{"compound": "Ca₂Pd₆Ge₃", "space_group": "P6̄2m", "system": "(101̄0)-oriented surface, 6.3 Å thick film", "method": "SOGGA", "E_vac − EF [eV]": 3.40}
{"compound": "Hf2NbAl", "space_group": "Cmcm", "system": "(010) surface, 9.9 Å film", "method": "HSEsol", "E_vac − EF [eV]": 3.88}
{"compound": "Y₂ScAu", "space_group": "Imm2", "system": "(100)-oriented surface, 7.1 Å thick film", "method": "SCAN+rVV10", "E_vac − EF [eV]": 3.26}
{"compound": "Fe₂AlSi", "space_group": "P4/mmm", "system": "(110)-oriented surface, 3.9 Å thick film", "method": "HISS", "E_vac − EF [eV]": 4.52}
{"compound": "TiIrCuAl", "space_group": "F4̄3m", "system": "(110)-oriented surface, 4.3 Å thick film", "method": "HISS+SOC", "E_vac − EF [eV]": 4.36}
{"compound": "Sc₂AuGa₃", "space_group": "P3m1", "system": "(112̄0)-oriented surface, 10.8 Å thick film", "method": "DFT (LDA)", "E_vac − EF [eV]": 4.48}
{"compound": "PtPd", "space_group": "P6̄m2", "system": "(112̄0)-oriented surface, 4.1 Å thick film", "method": "DFT-r2SCAN", "E_vac − EF [eV]": 4.93}
{"compound": "RuCo2Ni", "space_group": "P-6m2", "system": "(11-20) surface, 5.1 Å film", "method": "DFT-HSE06", "E_vac − EF [eV]": 4.22}